{"compound": "MgHfRh4Zn2", "space_group": "P4/mmm", "method": "DFT-r2SCAN", "bulk modulus [GPa]": 177}
{"compound": "La2PS", "space_group": "P4/mmm", "method": "r2SCAN+rVV10", "bulk modulus [GPa]": 84}
{"compound": "ZrTa3Nb4", "space_group": "P4/mmm", "method": "DFT-r2SCAN", "bulk modulus [GPa]": 168}
{"compound": "Sc4HfRu", "space_group": "P4/mmm", "method": "DFT-r2SCAN", "bulk modulus [GPa]": 76}
{"compound": "Ba3Al2Sn2", "space_group": "Immm", "method": "DFT-r2SCAN", "bulk modulus [GPa]": 33}
{"compound": "Mg4In5Ga", "space_group": "P4/mmm", "method": "DFT-r2SCAN", "bulk modulus [GPa]": 48}
{"compound": "Sc3Pt2Zn", "space_group": "P-3m1", "method": "DFT-r2SCAN", "bulk modulus [GPa]": 119}
{"compound": "CoAuGe2", "space_group": "R-3m", "method": "DFT-r2SCAN", "bulk modulus [GPa]": 115}
{"compound": "C6H16N2O7P2Zn", "space_group": "P-1", "method": "r2SCAN+rVV10", "bulk modulus [GPa]": 30}
{"compound": "W2Mo5", "space_group": "R-3m", "method": "DFT-r2SCAN", "bulk modulus [GPa]": 286}
{"compound": "VMoAu", "space_group": "C2/m", "method": "DFT-r2SCAN", "bulk modulus [GPa]": 173}
{"compound": "La3Cu2Al4", "space_group": "C2/m", "method": "DFT-r2SCAN", "bulk modulus [GPa]": 60}
{"compound": "Hf3Zr3IrSb2", "space_group": "P-62m", "method": "DFT-r2SCAN", "bulk modulus [GPa]": 131}
{"compound": "Cu5Zn4", "space_group": "I4/mmm", "method": "DFT-r2SCAN", "bulk modulus [GPa]": 133}
{"compound": "Sr3Pt4Ge2", "space_group": "C2/m", "method": "DFT-r2SCAN", "bulk modulus [GPa]": 70}
{"compound": "Mg2V2O7", "space_group": "P-1", "method": "DFT-r2SCAN", "bulk modulus [GPa]": 88}
{"compound": "Ba2Cu(AsO4)2", "space_group": "C2/m", "method": "DFT-r2SCAN", "bulk modulus [GPa]": 58}
{"compound": "Mg10AuBi4", "space_group": "I4/m", "method": "r2SCAN+rVV10", "bulk modulus [GPa]": 40}
{"compound": "HoBi2O4Br", "space_group": "P4/mmm", "method": "DFT-r2SCAN", "bulk modulus [GPa]": 76}
{"compound": "Al4Sb3As", "space_group": "P-43m", "method": "r2SCAN+rVV10", "bulk modulus [GPa]": 61}
{"compound": "CaNiP2O7", "space_group": "P-1", "method": "r2SCAN+U", "bulk modulus [GPa]": 90}
{"compound": "MgIr2In", "space_group": "Fm-3m", "method": "DFT-r2SCAN", "bulk modulus [GPa]": 185}
{"compound": "Ta2Mo9", "space_group": "C2/m", "method": "DFT-r2SCAN", "bulk modulus [GPa]": 262}
{"compound": "K3AuGe4", "space_group": "Pmmn", "method": "DFT-r2SCAN", "bulk modulus [GPa]": 22}
{"compound": "La6As2P3Se", "space_group": "C2/m", "method": "r2SCAN+rVV10", "bulk modulus [GPa]": 76}
{"compound": "LiCo6Ge6", "space_group": "P6/mmm", "method": "DFT-r2SCAN", "bulk modulus [GPa]": 172}
{"compound": "VAs3O9", "space_group": "Cc", "method": "r2SCAN+U", "bulk modulus [GPa]": 50}
{"compound": "YPdGa2Al", "space_group": "I-4m2", "method": "DFT-r2SCAN", "bulk modulus [GPa]": 105}
{"compound": "Sr3Ir2Zn4", "space_group": "C2/m", "method": "DFT-r2SCAN", "bulk modulus [GPa]": 51}
{"compound": "Cu12Al3Ge", "space_group": "P4/mmm", "method": "DFT-r2SCAN", "bulk modulus [GPa]": 150}
{"compound": "antifluorite K2O", "method": "DFT-r2SCAN", "bulk modulus [GPa]": 32}
{"compound": "Cu2MgO4", "space_group": "I41/amd", "method": "DFT-r2SCAN", "bulk modulus [GPa]": 82}